{"compound": "Ni5Ti", "space_group": "No. 65", "system": "-1% uniaxial deformation along [001]", "method": "DFT (LDA)", "calculated band gap [eV]": 0.00}
{"compound": "Pt2S7TeTi2", "space_group": "No. 8", "method": "MACE-MPA-0+D3(BJ) (machine-learned potential)", "θ_D from the mean sound velocity [K]": 224.4}
{"compound": "Ni5Ag", "space_group": "Cmmm", "method": "PET-OMat-S (machine-learned potential)", "heat of formation [eV/atom]": 0.15}
{"compound": "BaCuP", "space_group": "I41md", "method": "hybrid DFT (HSE06)", "calculated band gap [eV]": 0.93}